Simulation summary

| crystal | space group | functional | remark | mixing enthalpy with respect to Imma Ca3SiO and Imma Ba3SiO [meV/atom] |
|---|---|---|---|---|
| Ba5CaO2Si2 | Imm2 | DFT (PBEsol) | doubtful: the cell and its end members may not have kept one structure | 31.30 |